Simulation summary

Within r²SCAN, Mo₂RuPtSi₂ (P2₁/c, no. 14) (2/2 superlattice) is found to have an avg. distance from Ru to its 4 NNs of 2.384 angstrom and an avg. distance from Pt to its 4 NNs of 2.421 angstrom.